Computed values

Compound  Symmetry  Case  Theory  Remark  Result
NbCo₂  P6₄22  under an applied pressure of 4.5 GPa  GGA-PBE  -  N(E) within ~0.2 eV of EF 1.219 states/eV per atom; spin polarisation of the electronic states near the Fermi level -34.27 %; max. atomic spin moment ms 0.223 Bohr magnetons
ordered Ga₀.₂₅Al₀.₇₅As  P2/m  ε_biax = +2% in the (100) plane  PBE+D3  -  N(E) within ~0.2 eV of EF 0.290 states/eV per atom
TaRuCN  P3m1  -  GGA-PBE  -  N(E) within ~0.2 eV of EF 0.616 states/eV per atom; mean Fermi velocity ⟨vF⟩ 3.069 10⁵ m/s
CSi₃  P3m1  -  GGA-PBEsol  -  N(E) within ~0.2 eV of EF 0.242 states/eV per atom; mean Fermi velocity ⟨vF⟩ 5.572 10⁵ m/s
Ti₄VCN₄  Immm  -1.5% equibiaxial strain in (001), other strain components zero  LAK  -  N(E) within ~0.2 eV of EF 0.426 states/eV per atom
In₂BSb₃  I4̄m2  -  LDA  -  N(E) within ~0.2 eV of EF 0.122 states/eV per atom; G_VRH 25.21 GPa; Young's modulus (Voigt–Reuss–Hill average) 66.04 GPa; second-order elastic constant C11 85.52 GPa; second-order elastic constant C12 39.52 GPa; second-order elastic constant C13 44.30 GPa
ErNbS4  I-4m2  -  r²SCAN  -  N(E) within ~0.2 eV of EF 0.125 states/eV per atom
TiWAl6  C2/m  -  MS2  -  N(E) within ~0.2 eV of EF 0.220 states/eV per atom
CeTiO₂S  P4/mmm  -  GGA-PBE  -  N(E) within ~0.2 eV of EF 1.323 states/eV per atom; spin polarisation of the electronic states near the Fermi level 71.96 %; max. atomic spin moment ms 1.026 Bohr magnetons
ordered Mg₀.₅Zn₂.₅Sb₂  P4̄2m  under an applied pressure of 1.5 GPa  GGA-PBE  doubtful  N(E) within ~0.2 eV of EF 0.196 states/eV per atom
CdBi₂  I4₁22  -  rSCAN  doubtful  N(E) within ~0.2 eV of EF 0.087 states/eV per atom
1T-TiSe2  P-3m1  -1.5% biaxial strain in the (0001) plane  LDA  -  N(E) within ~0.2 eV of EF 0.337 states/eV per atom; mean Fermi velocity ⟨vF⟩ 4.550 10⁵ m/s; E_strain 4.224 meV/atom; ⟨σ∥⟩ (tension positive) -2.258 GPa